First-principles data

According to HSE06 on r²SCAN geometries, an O atom (bonded to 2 In and 1 Zn; 3.11 Å from the defect) at interstitial H (charge -1; as a hydroxyl; nearest metals Ga at 2.4 Å, In at 2.5 Å, Zn at 2.6 Å, In at 2.6 Å and Ga at 3.5 Å) in amorphous InGaZnO4 generated with a cooling rate of 3 K/ps (remark: such values missed their lab check; a learned potential made the glass; metals trap two of the electrons, and in HSE06 such forms are almost never as stable as charge +1; includes a lasting rearrangement of the glass) has an electric quadrupole coupling constant C_Q of the O-17 nucleus of 3.20 MHz.